Computed values

Within a learned potential, on a structure that the potential relaxed and DFT didn't, IrAl4 (C2/m, no. 12) is found to have a mean atomic volume of the structure optimised with a machine-learned potential and not with DFT of 15.81 Å^3/atom, an energy of formation ΔEf from a machine-learned interatomic potential at the geometry optimized with that potential rather than DFT of -0.504 eV per atom and a ML-potential decomposition energy (negative if stable, structure relaxed by the potential and not by DFT) of 87 meV atom⁻¹.
Within r2SCAN, Y4Si3H4Br4F10 (P-1, no. 2) is found to have an average volume per atom of 18 Å^3/atom.
PaC (I41md) was studied in r2SCAN, where its volumetric mass density equals 12.60 g/cm³, its signed distance to the hull of all other phases (positive above) equals 450 meV atom⁻¹, its cohesive energy per atom equals 7.12 eV per atom and its density of states at the Fermi energy equals 0.98 per eV per atom.
La2ThO4Te (P4/mmm, no. 123) was studied in r2SCAN+rVV10, where its E_form equals -3.7 eV per atom.
Within r2SCAN+rVV10, Ru3In2Sb5 (I-43m) is found to have a volumetric mass density of 9.25 g/cm³, a signed distance to the hull of all other phases (positive above) of 45 meV atom⁻¹ and a cohesive energy per atom of 4.17 eV per atom.
Within r2SCAN+rVV10, Sc2Al5Si (P4/mmm, no. 123) is found to have a compression modulus of 94 GPa.
Within Boltzmann equation in r2SCAN, mazorite (barium phosphate) (temperature: 300) is found to have a κl,avg at room temperature (r²SCAN) of 1.86 W m-1 K-1, a κ_lat along the lowest-conductivity axis (T = 300 K, BTE, r²SCAN) of 1.72 W m-1 K-1, a lattice thermal conductivity anisotropy ratio κ_max/κ_min at room temperature (BTE, r2SCAN) of 1.25, a r2SCAN BTE mode-averaged phonon linewidth normalized by frequency at room temperature of 2.90 % and a r2SCAN BTE coherent share of κ_lat at room temperature of 12.00 %.
Ir2B (P63/mmc, no. 194) was studied in r2SCAN, where its volumetric mass density equals 18.50 g/cm³, its signed distance to the hull of all other phases (positive above) equals 38 meV atom⁻¹, its cohesive energy per atom equals 6.98 eV per atom and its density of states at the Fermi energy equals 0.57 per eV per atom.